DFT results

S_Si in the film at the a-Ti₀.₅₀Si₀.₅₀/Si interface (wide sample 8, site 2, coordination: 5 Ti, 1 Si); a tunnelling model on r2SCAN (VASP, relaxed); log₁₀ of the contact resistance-area product in Ω·cm²: -9.11
O* on strained Ag(111) (ε = +0.6%); PET-MAD (a learned potential); adsorption energy E_ads of O at 1/4 monolayer: -1.47 eV; adsorption energy of oxygen on increasing the coverage from 1/4 to 1/2 ML: -0.245 eV; adsorption energy of oxygen on increasing the coverage from 1/2 to 1 ML: 1.07 eV; ν(O–surface) at 1/4 ML coverage: 364 1/cm
O* on the Cu monolayer of Cu/Rh/Ru(0001) with +3% applied strain; BEEF-vdW (Quantum ESPRESSO, free layers: 2, layers: 4); adsorption energy E_ads of O at 1/4 monolayer: -1.89 eV; adsorption energy of oxygen on increasing the coverage from 1/4 to 1/2 ML: -0.87 eV; adsorption energy of oxygen on increasing the coverage from 1/2 to 1 ML: 0.429 eV
O-covered Rh–Ir–Rh(111) surface under a strain of -2.5%; the mean of r2SCAN and BEEF-vdW; adsorption energy E_ads of O at 1/4 monolayer: -1.93 eV; adsorption energy of oxygen on increasing the coverage from 1/4 to 1/2 ML: -1.40 eV; adsorption energy of oxygen on increasing the coverage from 1/2 to 1 ML: -0.107 eV; adsorbate-induced work function change at 1/4 ML: 0.71 eV; ν(O–surface) at 1/4 ML coverage: 505 1/cm; energy of interchanging the first and second layers of the O-covered surface: 0.20 eV atom⁻¹
Σ5(210) rhodium grain boundary with boron segregated to interstitial site 3 and carbon to the compressed substitutional site; PET-MAD (a learned potential); segregation energy per defect: 0.19 eV; grain-boundary free volume: 1.14 Å
Σ19(116) grain boundary in W with Cl in hole 1 and Cl for its tight atom; PET-MAD (a learned potential); segregation energy per defect: -2.76 eV; grain boundary formation energy: -0.423 J/m^2; grain-boundary free volume: 1.20 Å
Li migration in the +1 charge state along O-Si⁴⁺-O at the Si(001)/SiO₂ interface under -1.5% strain (model B, around site 21, Si-O-Si angles 150° and 141°); r2SCAN (CP2K, relaxed); reaction energy of the hop: -0.592 eV; activation energy for migration: 0.0118 eV
Cu Σ5(100) twist GB containing two vacancies (one at the expanded site, one at the compressed site); PET-MAD (a learned potential); segregation energy per defect: -0.472 eV; grain-boundary free volume: 0.600 Å
Cu Σ11(332) grain boundary with C at interstitial site 1, C substituted at the loose site and S substituted at the tight site; LDA (CP2K, on a learned potential's structure); specific resistance AR: 0.8664 fΩ m²
Ga_Si at the a-Ti₀.₃₃Si₀.₆₇/Si contact (plane 2, site 1, 4 Si neighbours, sample 1); a tunnelling model on r2SCAN (VASP, relaxed); log₁₀ of the contact resistance-area product in Ω·cm²: -9.20
Ru (101̄1) grain boundary with C at interstitial sites 1, 2 and 3; PET-MAD (a learned potential); segregation energy per defect: -0.321 eV; grain boundary formation energy: -0.771 J/m^2; grain-boundary free volume: 1.53 Å
2-fold supercell of the Σ11(113) copper grain boundary with sulfur in interstice 2 and oxygen replacing the host atom at the tight site; PET-MAD (a learned potential); segregation energy per defect: -0.258 eV; grain-boundary free volume: 1.26 Å
In_Si at the a-Pt₀.₅₀Si₀.₅₀/Si contact (plane 4, site 1, 4 Si neighbours, sample 1); a tunnelling model on r2SCAN (VASP, relaxed); log₁₀ of the contact resistance-area product in Ω·cm²: -9.36
Ru (112̄3) grain boundary with S at interstitial site 1; PET-MAD (a learned potential); segregation energy per defect: -1.28 eV; grain boundary formation energy: 0.883 J/m^2; grain-boundary free volume: 0.636 Å
oxygen on a monolayer of Ir on Os on Ru(0001) at -3% strain; BEEF-vdW (Quantum ESPRESSO); adsorption energy E_ads of O at 1/4 monolayer: -1.18 eV; adsorption energy of oxygen on increasing the coverage from 1/4 to 1/2 ML: -0.663 eV; adsorption energy of oxygen on increasing the coverage from 1/2 to 1 ML: 0.478 eV; ν(O–surface) at 1/4 ML coverage: 483 1/cm
oxygen on a monolayer of Ir on Pd on Cu(111) at +4.2% strain; PET-MAD (a learned potential); adsorption energy E_ads of O at 1/4 monolayer: -3.50 eV; adsorption energy of oxygen on increasing the coverage from 1/4 to 1/2 ML: -2.47 eV; adsorption energy of oxygen on increasing the coverage from 1/2 to 1 ML: -0.553 eV; ν(O–surface) at 1/4 ML coverage: 580 1/cm
As replacing Ge at site 5 of an amorphous Ti₀.₅₀(Si,Ge)0.50 film in contact with Si₀.₅Ge₀.₅ (sample 11, coordination: 2 Ti, 2 Ge, 2 Si); a tunnelling model on r2SCAN (VASP, relaxed); log₁₀ of the contact resistance-area product in Ω·cm²: -8.82
O hopping along Si⁰-Sn(for Si³⁺)-GeH2(for O) at a Si(111)/SiO2 interface, model E (entry 33: Si-Si 2.43 Å, Si-O-Si 131°); PET-MAD (a learned potential); reaction energy of the hop: 0.540 eV; activation energy for migration: 1.58 eV
pathway for SiHCl insertion into the H₃Si-NH₂ bond; MP2 (Psi4); energy of the insertion transition state relative to the free reactants: -27.46 kJ/mol; ΔE of reaction: -209.44 kJ/mol
antimony incorporated in the film on the silicon site surrounded by 6 molybdenum and 2 silicon atoms (site 9) in sample 2 of silicon contacted with amorphous Mo₀.₃₃Si₀.₆₇; HSE06+SOC; segregation energy with respect to a bulk site: 0.154 eV; ΔΦ_Bn: 0.074 eV
As for Si in plane 4 (site 1, with 4 Si as neighbours) at a contact of amorphous Pt0.50Si0.50 on Si, sample 3; r2SCAN (VASP, relaxed); segregation energy with respect to a bulk site: -0.691 eV; ΔΦ_Bn: -0.911 eV; added volume ΔV from the dopant: 2.75 Å³
Si diffusion via Si⁰-Si⁺-O at the -0.1%-strained SiO₂/Si(110) interface (model A, entry 60, d(Si-Si) = 2.45 Å, ∠Si-O-Si = 150°); PET-MAD (a learned potential); ΔE_f referenced to the same atom in the Si crystal: 3.00 eV; reaction energy of the hop: -0.811 eV
P diffusing along the O-Si(IV)-O linkage in vitreous SiO₂ (model A, around site 130, Si-O-Si bridging angles 156° and 130°); PET-MAD (a learned potential); ΔE_f referenced to the same atom in the Si crystal: 4.25 eV; reaction energy of the hop: -0.999 eV
In_Si at the a-Ti₀.₅₀Si₀.₅₀/Si contact (plane 3, site 4, 4 Si neighbours, sample 14); r2SCAN (VASP, relaxed); segregation energy with respect to a bulk site: -1.15 eV; ΔΦ_Bn: 0.183 eV; added volume ΔV from the dopant: 3.23 Å³
Σ3(112) grain boundary of iridium with solute P in interstice 1; LDA (SIESTA, on a learned potential's structure, single-ζ); specific resistance AR: 0.6071 fΩ m²
Σ3 (112) twin boundary in cobalt; r2SCAN (our DFT code, on a learned potential's structure); specific resistance AR: 0.5468 fΩ m²
substitutional Sn on Si site 1 (1 Ti, 2 Ge and 2 Si neighbors) in plane 1 of the amorphous Ti₀.₅₀(Si,Ge)0.50/Si₀.₅Ge₀.₅ interface (sample 9); r2SCAN (our DFT code, on VASP's structure, k points: 4, spin orbit: False); segregation energy with respect to a bulk site: 0.0909 eV; ΔΦ_Bn: -0.0577 eV
a Σ11(113) grain boundary in Co with N in hole 1; PET-OMATPES (a learned potential, grain ang: 18, relaxed ang: 12); segregation energy per defect: -0.174 eV; grain boundary formation energy: 0.3 J/m^2; grain-boundary free volume: 0.426 Å
formation of H₃Si–Si(OH)(SiH₃)–F by insertion of Si(OH)(SiH₃) into H₃Si–F; OrbMol (a learned potential, on PBE0 structures); binding energy E_b of the complex: 19.64 kJ/mol; energy of the insertion transition state relative to the free reactants: 15.88 kJ/mol; ΔE of reaction: -185.08 kJ/mol
(101̄1) GB in ruthenium decorated with O in void 2, in a supercell 2 times the size of the base cell; PET-MAD (a learned potential); segregation energy per defect: -0.745 eV; grain boundary formation energy: -0.0543 J/m^2; grain-boundary free volume: 0.325 Å
Ga replacing Ge at site 6 of an amorphous Ti₀.₅₀(Si,Ge)0.50 film in contact with Si₀.₅Ge₀.₅ (sample 4, coordination: 7 Ti, 1 Ge, 1 Si); r2SCAN (VASP, relaxed); segregation energy with respect to a bulk site: -0.292 eV; ΔΦ_Bn: -0.0253 eV; added volume ΔV from the dopant: 0.200 Å³
Si₀.₅Ge₀.₅ contacted by amorphous Ti₀.₃₃(Si,Ge)0.67 (sample 2) with B in place of Ge at site 3 of plane 4 (neighboring atoms: 3 Ge, 1 Si); r2SCAN; added volume ΔV from the dopant: -13.4 Å³; energy change remaining after removal of the dopant: -0.00040 eV; magnitude of the residual volume change ΔV_res after dopant removal: 0.13 Å³